Calculated properties

Q: What does a dielectric-dependent hybrid + spin-orbit coupling give for the LaIn0.5Sc0.5O3/Pb0.5Ba0.5ZrO3 heterojunction, strained to LaIn0.5Sc0.5O3 (001) (remark: this method failed a lab check: barrier for electrons)?
A: The Ec(Ba₀.₅Pb₀.₅ZrO₃) - Ec(LaSc₀.₅In₀.₅O₃) is -1.631 eV.

Task: estimate the r2SCAN+rVV10 result for orthorhombic Cu₃Sn(100)/tetragonal CuGaTe₂(110).
Answer: closest atomic contact across the interface 2.44 Å and dipole potential step across the interface 0.30 eV

Q: What does r2SCAN+rVV10 with HSE06 band edges give for the hexagonal BN(0001)/orthorhombic Sb₂S₃(100) heterojunction?
A: The Ev(BN) - Ev(Sb₂S₃) is -1.34 eV and the Ec(BN) - Ec(Sb₂S₃) is 2.39 eV.

Q: What does r2SCAN+rVV10 give for Au(001) on HfN(001) (rock salt structure)?
A: The separation work is 2.84 J/m², the adhesion energy Wad (capped at twice the metal's surface energy) is 2.79 J/m² and the equilibrium interfacial distance d0 is 2.31 Å.